Computed values

Compound; Space group; Case; Functional; Remark; Result
β-Si3N4; P63/m; interstitial Rh, in its lowest form at each charge; HSE06 hybrid DFT; not checked against measurements; "hydrostatic strain-induced shift in formation energy for charge state q = -1 at ΔV/V = -1.5%, with EF at the valence band maximum 60 meV; hydrostatic strain-induced shift in formation energy for charge state q = -1 at ΔV/V = +1.5%, with EF at the valence band maximum -60 meV; formation energy at -2% (001) biaxial strain relative to the unstrained crystal, charge state -1, Fermi level at the valence band maximum -111 meV; formation energy at +2% (001) biaxial strain relative to the unstrained crystal, charge state -1, Fermi level at the valence band maximum 88 meV; strain-induced shift in formation energy for the lowest-energy defect orientation, uniaxial stress along [100], -1% strain, q = -1, EF = E_VBM -38 meV; strain-induced shift in formation energy for the lowest-energy defect orientation, uniaxial stress along [100], +1% strain, q = -1, EF = E_VBM -6 meV"
MgO; Fm-3m; C on O's site, charge +3, spin 1/2, about Cs symmetry, nucleus: Mg with 5 O at 1.88 to 2.32 Å and 1 C at 1.97 Å, 1.97 Å from the atom with the most spin; PBEsol on HSE06 geometries; "this charge is never the stable one; the isotropic part lacks core polarization"; "isotropic HFCC of magnesium-25 -28.1 MHz; ²⁵Mg axial hyperfine parameter b (A∥ = a + 2b) -3.09 MHz"
amorphous-phase HfO2; -; reaction Hf-O + H2O → Hf-OH + H-O of one molecule with one Hf-O bond, one representative bond, d(Hf–O) = 2.48 Å, forming ∠Hf–O–Hf = 96° and 138°, attacked Hf bound to 7 O, leaving O to 3 Hf; r2SCAN+rVV10; "barely checked against measurements; a learned potential made the glass; other bonds change too; probably about 0.2 eV too low, to judge by coupled cluster on molecules; the search is unsure in glasses with a metal; includes a lasting rearrangement of the glass"; transition state energy ETS (referenced to the free gas and pristine glass) 2.74 eV
AlN; -; magnesium incorporated on the aluminum sublattice, in the q = -1 charge state; HSE06 hybrid DFT; -; "on-site IFC of Mg (softest axis) 13.0 eV/Å²; Mg self-force constant in the principal direction of intermediate stiffness 15.5 eV/Å²; on-site IFC of Mg (stiffest axis) 15.5 eV/Å²"
rutile GeO2; -; defect pair of arsenic incorporated on the germanium sublattice and fluorine incorporated on the oxygen sublattice, in the q = 0 charge state; r2SCAN meta-GGA; such values missed their lab check; "initial-state O 1s BE shift vs. the perfect crystal (avg. of 2 atoms, 2.9 Å from defect center) 0.02 eV; initial-state O 1s BE shift vs. pristine bulk (one atom, 3.0 Å from defect center) 0.36 eV; initial-state O 1s BE shift vs. the perfect crystal (avg. of 2 atoms, 3.4 Å from defect center) 0.05 eV; initial-state O 1s BE shift vs. pristine bulk (one atom, 3.5 Å from defect center) -0.01 eV; initial-state O 1s BE shift vs. pristine bulk (one atom, 4.4 Å from defect center) 0.34 eV"
Fe_3/Gr; -; most stable configuration found, no reaction with the surface; r2SCAN+rVV10; this method missed its lab check; "Eb = [n E_adatom/slab − E_cluster/slab − (n − 1) E_slab]/n 1.26 eV; single-atom removal energy, referenced to an isolated adatom on the surface 2.23 eV; ΔE per atom relative to bulk metal 2.98 eV; Eb/n relative to isolated gas-phase atoms (positive = bound) 1.91 eV"
tetragonal (P42/nmc) HfO2 with N on 3.12% of the anion sites and F on 3.12% of the anion sites; -; stress-free, Hf32O60N2F2 cell; GGA-PBEsol; "the same calculation in r2SCAN+rVV10 missed its lab check; the tetragonal cell is distorted, and is tetragonal only on average"; "mean static relative permittivity at constant strain 29.6; smallest principal component of the clamped static dielectric tensor 20.4; median principal value of the static relative permittivity tensor, constant strain 32.8; ε_max^S (static, largest principal value) 35.7"
Cu; Fm-3m; Cl-Cl pair (Cl on Cu's site), 108-site supercell; r2SCAN meta-GGA; the two sharing one site, which wasn't tried, may be lower; Cl–Cl interatomic distance (most energetically favourable geometry identified) 2.91 Å
alpha-Ga2O3; -; germanium incorporated on the gallium sublattice, q = +1, defect density 1×10²⁰ cm⁻³, without phonon-carrier scattering, orientational average; HSE06 (partly with r2SCAN force constants) + T-matrix and Boltzmann transport; the same calculation in r2SCAN missed its lab check on dopants that give free carriers; lattice thermal conductivity at room temperature with defect scattering from the mass difference only 14.7 W m-1 K-1
c-[C(C)CHCHCHCH]* + O* → c-[C(C)CCHCHCH]* + OH* on Ir(211); -; -; harmonic transition-state theory on r2SCAN+rVV10//rev-vdW-DF2; "the same calculation in rev-vdW-DF2 missed its lab check on barriers; the barrier may be too low, as DFT didn't follow the whole path"; "log10(kf/s⁻¹) at 200 °C, per site at unit coverages -4.1; log10(kf/s⁻¹) at 300 °C, per site at unit coverages -1.1; log10(kf/s⁻¹) at 400 °C, per site at unit coverages 1.1; log10 of the reverse rate constant in s⁻¹ at 300 °C, per site at unit coverages -0.3"
boron-doped ZrO2, monoclinic P21/c polymorph, 6.25% cation-site substitution, 1.56% of O sites vacant as compensation; -; relaxed lattice parameters and positions (zero stress), one Zr30B2O63 SQS, no configurational averaging; GGA-PBEsol; not checked against measurements; one third of the trace of the optical dielectric tensor 5.11
CH2CC surface species on a TaSi2(10-12) slab with silicon termination; -; -; rev-vdW-DF2; -; "q_Bader(ads) -2.62 e; adsorbate-induced work function change, one adsorbate per 1.53 nm² -0.19 eV; highest harmonic wavenumber of the adsorbate 3004 cm-1"